{"compound": "CoPSc", "space_group": "Pnma", "system": "(010) slab, 3.7 Å film", "method": "HISS", "E_vac − E_CBM [eV]": 2.90}
{"compound": "AlAuSc", "space_group": "P-62c", "system": "Pd_Au (next to 6 Al and 3 Sc), 1 in 12", "method": "PBEsol", "substitutional energy [eV]": -0.52}
{"compound": "L21 AlHfNi2", "system": "(110) slab, 4.3 Å film", "method": "WC", "electron work function [eV]": 3.64}
{"compound": "CdSTe2Zn2", "space_group": "P3m1", "system": "(11-20) slab, 4.2 Å film", "method": "HSE12", "remark": "doubtful: it includes the strain energy of another functional's geometry", "specific surface energy [J m-2]": 0.24}
{"compound": "Co7Rh3", "space_group": "Amm2", "method": "SevenNet-l3i5 (machine-learned potential)", "B0 [GPa]": 186}
{"compound": "ilmenite O3SnZn", "method": "PBEsol", "V/N [Å^3/atom]": 11.5}
{"compound": "HfNb2TiO8", "space_group": "Pm", "method": "PBEsol", "near-Fermi-level density of states (DOS, window half-width ≈ 0.4 eV) [states/eV per atom]": 0.235}
{"compound": "Al4IrNi2Ru", "space_group": "R-3m", "method": "OFR2", "near-Fermi-level density of states (DOS, window half-width ≈ 0.4 eV) [states/eV per atom]": 0.477}
{"compound": "TiW", "space_group": "R3", "system": "neutral V_Ti (12-fold site), 32-atom cell", "method": "r2SCAN+D3(BJ)-ATM", "remark": "doubtful: the average over energy may be far from the value at the Fermi level itself, and can even change the other way", "near-Fermi-level density of states (DOS, window half-width ≈ 0.4 eV) [states/eV per atom]": 0.952}
{"compound": "AgCuOTe", "space_group": "P4/nmm", "system": "(100) slab, 5.6 Å film", "method": "SG4", "remark": "doubtful", "near-Fermi-level density of states (DOS, window half-width ≈ 0.2 eV) [states/eV per atom]": 0.647}
{"compound": "Sc3SiSnZn4", "space_group": "P-6", "method": "r2SCAN", "speed of sound (shear waves, polycrystal) [km s⁻¹]": 3.350, "Debye temperature from elastic wave velocities [K]": 423.8}
{"compound": "HfIrNb2O8", "space_group": "Cmmm", "method": "MACE-MPA-0 (machine-learned potential)", "B0 [GPa]": 234}